First-principles data

We ran a learned potential, on a structure that the potential relaxed and DFT didn't on NaSc3B8 in P6/mmm and found that its volume after relaxation with a machine-learning interatomic potential instead of DFT is 10.09 Å^3/atom, its MLIP formation energy (MLIP-relaxed structure, no DFT relaxation) is -0.523 eV/atom and its ML-potential decomposition energy (negative if stable, structure relaxed by the potential and not by DFT) is 161 meV atom⁻¹.

When AlW₂Nb₂C₃ in #194 is calculated with a learned potential, on a structure that the potential relaxed and DFT didn't, the volume after relaxation with a machine-learning interatomic potential instead of DFT is 12.27 Å^3/atom, the MLIP formation energy (MLIP-relaxed structure, no DFT relaxation) is -0.348 eV/atom and the ML-potential decomposition energy (negative if stable, structure relaxed by the potential and not by DFT) is 85 meV atom⁻¹.

When Tc₃Y₂Si in #166 is calculated with a learned potential, on a structure that the potential relaxed and DFT didn't, the volume after relaxation with a machine-learning interatomic potential instead of DFT is 17.69 Å^3/atom, the MLIP formation energy (MLIP-relaxed structure, no DFT relaxation) is -0.367 eV/atom and the ML-potential decomposition energy (negative if stable, structure relaxed by the potential and not by DFT) is 37 meV atom⁻¹.

When GaBe₂Cu₃ in #164 is calculated with a learned potential, on a structure that the potential relaxed and DFT didn't, the volume after relaxation with a machine-learning interatomic potential instead of DFT is 10.90 Å^3/atom, the MLIP formation energy (MLIP-relaxed structure, no DFT relaxation) is -0.049 eV/atom and the ML-potential decomposition energy (negative if stable, structure relaxed by the potential and not by DFT) is 75 meV atom⁻¹.

When CuWSi in #129 is calculated with a learned potential, on a structure that the potential relaxed and DFT didn't, the volume after relaxation with a machine-learning interatomic potential instead of DFT is 13.10 Å^3/atom, the MLIP formation energy (MLIP-relaxed structure, no DFT relaxation) is 0.039 eV/atom and the ML-potential decomposition energy (negative if stable, structure relaxed by the potential and not by DFT) is 189 meV atom⁻¹.

When HfTiRe2 in Fm-3m is calculated with a learned potential, on a structure that the potential relaxed and DFT didn't, the volume after relaxation with a machine-learning interatomic potential instead of DFT is 16.16 Å^3/atom, the MLIP formation energy (MLIP-relaxed structure, no DFT relaxation) is -0.293 eV/atom and the ML-potential decomposition energy (negative if stable, structure relaxed by the potential and not by DFT) is 134 meV atom⁻¹.

We ran a learned potential, on a structure that the potential relaxed and DFT didn't on Nb₃Ti₂N₅ in #139 and found that its volume after relaxation with a machine-learning interatomic potential instead of DFT is 10.11 Å^3/atom, its MLIP formation energy (MLIP-relaxed structure, no DFT relaxation) is -1.380 eV/atom and its ML-potential decomposition energy (negative if stable, structure relaxed by the potential and not by DFT) is 104 meV atom⁻¹.

When Ca₂BC₃O₅N₃ in #146 is calculated with a learned potential, on a structure that the potential relaxed and DFT didn't, the volume after relaxation with a machine-learning interatomic potential instead of DFT is 10.78 Å^3/atom, the MLIP formation energy (MLIP-relaxed structure, no DFT relaxation) is -1.757 eV/atom and the ML-potential decomposition energy (negative if stable, structure relaxed by the potential and not by DFT) is 82 meV atom⁻¹.

We ran a learned potential, on a structure that the potential relaxed and DFT didn't on SnZrO₃ in #148 and found that its volume after relaxation with a machine-learning interatomic potential instead of DFT is 17.28 Å^3/atom, its MLIP formation energy (MLIP-relaxed structure, no DFT relaxation) is -2.733 eV/atom and its ML-potential decomposition energy (negative if stable, structure relaxed by the potential and not by DFT) is 152 meV atom⁻¹.

When Sr₁₁Ba₄Ge₆N₁₀ in #12 is calculated with a learned potential, on a structure that the potential relaxed and DFT didn't, the volume after relaxation with a machine-learning interatomic potential instead of DFT is 23.99 Å^3/atom, the MLIP formation energy (MLIP-relaxed structure, no DFT relaxation) is -0.628 eV/atom and the ML-potential decomposition energy (negative if stable, structure relaxed by the potential and not by DFT) is 92 meV atom⁻¹.

When Ca2Hf2ON3 in R-3m is calculated with a learned potential, on a structure that the potential relaxed and DFT didn't, the volume after relaxation with a machine-learning interatomic potential instead of DFT is 12.71 Å^3/atom, the MLIP formation energy (MLIP-relaxed structure, no DFT relaxation) is -2.034 eV/atom and the ML-potential decomposition energy (negative if stable, structure relaxed by the potential and not by DFT) is 138 meV atom⁻¹.

When AlY₃Te₄Se₂ in #36 is calculated with a learned potential, on a structure that the potential relaxed and DFT didn't, the volume after relaxation with a machine-learning interatomic potential instead of DFT is 29.42 Å^3/atom, the MLIP formation energy (MLIP-relaxed structure, no DFT relaxation) is -1.543 eV/atom and the ML-potential decomposition energy (negative if stable, structure relaxed by the potential and not by DFT) is 26 meV atom⁻¹.